{"formula": "C11b AlCr2", "xc": "HSE06 hybrid DFT", "bulk modulus [GPa]": 206}
{"formula": "hexagonal Ag2Mg3Ba", "sg": "P6/mmm", "xc": "PET-OMat-S (machine-learned potential)", "bulk modulus [GPa]": 36}
{"formula": "fluorite-type SnO2", "measured": "SnO2 (P42/mnm): bulk modulus 205 GPa", "xc": "HSE06 hybrid DFT", "bulk modulus [GPa]": 239}
{"formula": "tetragonal NiPt2Pd2Fe3", "sg": "P4/nmm", "case": "2/2 superlattice", "xc": "DFT (PBEsol)", "bulk modulus [GPa]": 218}